Compound, Space group, System, Method, Ionization potential (IP) [eV]
(100)-oriented ordered HgSe0.2Te0.8 surface, I-4, d_slab = 20.3 Å, DFT-HSE06, 5.4
(001)-oriented InMgBr3 surface, Pnma, d_slab = 15.1 Å, HSE06@PBE, 6.2
(100)-oriented NaBTiO4 surface, I-4, d_slab = 12.3 Å, DFT-PBEsol, 5.1
CdSrAsI, R-3m, "two-dimensional structure, 2 layers thick", rVV10, 5.6
Y2GeCl2, P-3m1, "two-dimensional structure, 1 monolayer", DFT (LDA), 4.7
(001)-oriented TlThTe2Br surface, P21/m, d_slab = 9.1 Å, DFT-HSE06, 6.3
(010)-oriented Zn2CdTe3 surface, Imm2, d_slab = 19.7 Å, DFT-PBEsol, 5.2
(110)-oriented PtSnO4 surface, I41md, d_slab = 9.3 Å, DFT-r2SCAN, 7.0